Computed values

## (101) surface of α-cristobalite SiO<sub>2</sub> with 4.9 Q³ silanols/nm², band of the Si-O stretch of OH bonded to Si (mixed with the bend of OH bonded to Si; the lower in wavenumber of 2 such; one mode per cell) at the reacting site after the step O-H* + MoCl5 → O-MoCl4* + HCl, 1.6 nm² supercell
r2SCAN+rVV10 results
remark: such values missed their lab check in r2SCAN+rVV10; the product may have lower forms
harmonic wavenumber: 917 cm-1